According to r²SCAN, Ba4YIr3O12 (No. 12) has a Ba 5p PDOS per atom integrated over occupied states of 5.9, a barium 5p band centre (filled states only, valence band top at zero) of -12.28 eV, an Y 4d PDOS per atom integrated over occupied states of 1.3, an yttrium 4d band centre (filled states only, valence band top at zero) of -3.79 eV, an Ir 5d PDOS per atom integrated over occupied states of 6.6 and an iridium 5d band centre (filled states only, valence band top at zero) of -4.19 eV.
According to r²SCAN, NiPdPt4 (No. 123) has a volume-normalised absorption cross-section of a small spherical particle in water over 400–700 nm of 13 μm²/μm³ and a volume-normalised absorption cross-section of a small spherical particle in water over 700–1350 nm of 2.4 μm²/μm³.
According to r²SCAN + SOC, YV2Ga4 (No. 139) has a V orbital moment for magnetization along the c axis of -0.025 Bohr magnetons and an orbital contribution to the V magnetic moment with spins oriented along the a axis of -0.023 Bohr magnetons.
At the r²SCAN level, Mg4InSn5 (P4/mmm) shows a reflectance at a wavelength of 450 nm of 82 %, a reflectance at a wavelength of 550 nm of 82 %, a reflectance at a wavelength of 633 nm of 76 % and a reflectance at a wavelength of 650 nm of 76 %.
According to r²SCAN, Zr3Ti3GaSb2 (No. 189) has a second-order elastic constant C11 of 217 GPa, a second-order elastic constant C12 of 79.6 GPa, a second-order elastic constant C13 of 84.5 GPa, a second-order elastic constant C33 of 179 GPa and a second-order elastic constant C44 of 83.3 GPa.
According to r²SCAN, eta-AuSn4 (Ccce) has a real dielectric function ε_1(633 nm) of -23 and an imaginary part of the dielectric function at 633 nm of 39.
At the r²SCAN level, VWRh2 (P4/mmm) shows a reflection dip wavelength λ_dip of 410 nm and a reflectance at the dip of 59 %.
According to r²SCAN, VNi12Cu3 (No. 123) has a magnetic moment per atom of 0.31 Bohr magnetons per atom.